DFT results

compound & system & theory & remark & overlayer-induced change in work function ΔW [eV] \\
\hline
bare Al(111) substrate & ordered monolayer of the thiol C11H22S (R-SH → RS* + ½ H2, R = undec-10-enyl), 3.63 molecules per nm², 1 per cell & r2SCAN+rVV10 on rev-vdW-DF2 geometries & this kind of calculation missed its lab check; such changes were mostly too negative; a thicker slab binds a little more weakly & -0.65 \\